* CaRhSn2 (Cmcm), (001) slab, 3.7 Å thin film: r²SCAN density of states within about 0.2 eV of the Fermi level 1.032 states/eV per atom
* HfZrTaSe6 (P3m1): LDA density of states within about 0.4 eV of the Fermi level 0.312 states/eV per atom